Simulation summary

r²SCAN gives Al5AuRh4 (space group #123) a states at the Fermi level of 0.25 per eV per atom.
r²SCAN predicts that Y3Ni7As4 (space group C2/m) has a states at the Fermi level of 0.61 per eV per atom.
r²SCAN gives CoIr3 (space group Pm-3m) a states at the Fermi level of 0.90 per eV per atom.
r²SCAN gives AlZnSr2 (space group #11) a states at the Fermi level of 0.54 per eV per atom.
r2SCAN+rVV10 gives Ge5SbTe4 (space group #139) a states at the Fermi level of 0.28 per eV per atom.
r²SCAN gives SnRhNiY (space group #216) a states at the Fermi level of 0.51 per eV per atom.
r2SCAN+rVV10 predicts that Sn5AsTe4 (space group #139) has a states at the Fermi level of 0.37 per eV per atom.
r²SCAN gives Fe5V3 (space group #229) a states at the Fermi level of 0.67 per eV per atom.